Computed values

Crystal, Space group, Case, Method, Remark, Result
ZnSn5, No. 65, -, DFT-LDA, doubtful: it relaxed to a cell whose proportions differ from the given one's by over 8%, wavenumber of the lowest-lying optical phonon at the Brillouin zone centre (negative if imaginary) -39.65 cm⁻¹
β1-Cu3Al, Fm-3m, -0.75% uniaxial strain along [111], PET-OMat-S (machine-learned potential), -, wavenumber of the lowest-lying optical phonon at the Brillouin zone centre (negative if imaginary) 154.8 cm⁻¹
cubic perovskite caesium magnesium chloride, -, -, BLYP, -, wavenumber of the lowest-lying optical phonon at the Brillouin zone centre (negative if imaginary) 72.45 cm⁻¹; average high-frequency dielectric constant 2.865; direction-averaged n(0) 1.692; birefringence (ne − no) 0.000
SiC (carborundum), No. 187, uniaxial strain ∥ [11-20]: +1%, rev-vdW-DF2, -, wavenumber of the lowest-lying optical phonon at the Brillouin zone centre (negative if imaginary) 62.49 cm⁻¹
Ca2ScNbO6, R-3, on the lattice of Sr2ScNbO6, r2SCAN meta-GGA, -, wavenumber of the lowest-lying optical phonon at the Brillouin zone centre (negative if imaginary) -66.45 cm⁻¹
HgSnZn2Te4, No. 12, -, HSE06 hybrid DFT, -, wavenumber of the lowest-lying optical phonon at the Brillouin zone centre (negative if imaginary) 11.40 cm⁻¹
ZrSn2O6, No. 162, -, DFT-LDA, -, wavenumber of the lowest-lying optical phonon at the Brillouin zone centre (negative if imaginary) 99.80 cm⁻¹
CdPbO3, No. 148, -, SevenNet-0 (machine-learned potential), -, wavenumber of the lowest-lying optical phonon at the Brillouin zone centre (negative if imaginary) 79.46 cm⁻¹
Au4Si, No. 121, uniaxial strain ∥ [110]: -3%, HSE06 hybrid DFT, -, wavenumber of the lowest-lying optical phonon at the Brillouin zone centre (negative if imaginary) 29.68 cm⁻¹
AgGeSeS2, No. 12, +3% equibiaxial strain in (001), rVV10, -, wavenumber of the lowest-lying optical phonon at the Brillouin zone centre (negative if imaginary) 24.76 cm⁻¹
AuCu6Zn, No. 123, -, DFT (PBEsol), -, wavenumber of the lowest-lying optical phonon at the Brillouin zone centre (negative if imaginary) 90.35 cm⁻¹; phonon-limited basal-plane resistivity at room temperature 3.663 μΩ cm; phonon contribution to the c-axis resistivity at room temperature 3.163 μΩ cm; electron-phonon coupling parameter 0.174; electronic mean free path ℓ at room temperature 25.35 nm
S (elemental sulfur), No. 67, -, HSE06+D3, -, wavenumber of the lowest-lying optical phonon at the Brillouin zone centre (negative if imaginary) -32.17 cm⁻¹